DFT results

Task: estimate the r2SCAN result for SrPtZnSi2 (I-4m2).
Answer: mean Bader charge (Sr) 1.36 e, mean Bader charge (Pt) -1.34 e, mean Bader charge (Zn) 0.21 e and mean Bader charge (Si) -0.12 e

Q: What does r2SCAN+rVV10 give for Ba3Ge2Bi3 (C2/m)?
A: The mean Bader charge (Ba) is 1.25 e, the mean Bader charge (Ge) is -0.62 e and the mean Bader charge (Bi) is -0.84 e.

Q: What does r2SCAN give for CrFe4Co (P4/mmm)?
A: The mean Bader charge (Cr) is 0.35 e, the mean Bader charge (Fe) is -0.03 e and the mean Bader charge (Co) is -0.25 e.

Q: What does r2SCAN+rVV10 give for PtTeICl (P2_1/m)?
A: The mean Bader charge (Pt) is -0.31 e, the mean Bader charge (Te) is 0.83 e, the mean Bader charge (I) is 0.07 e and the mean Bader charge (Cl) is -0.59 e.